AM05+U gives Fr2Mn2BrCl5 (space group Amm2, orthorhombic) (+2.4% uniaxial strain along [100], other dimensions held) (remark: not the ground state) a max. atomic spin moment m_s of 4.616 μB.

DFT-HSE06 gives BaSrMg2SeS3 (space group Pmm2) a computed energy band gap of 3.02 eV.

DFT-r2SCAN predicts that HfAuGa (space group F-43m, cubic) has a highest Gamma-point phonon wavenumber of the calculated cell of 193.6 cm^-1.

r2SCAN+SOC predicts that Pd2InGa (space group Cmmm, orthorhombic) has an electronic DOS in a window of about ±0.4 eV centered on the Fermi energy of 0.336 states/eV per atom.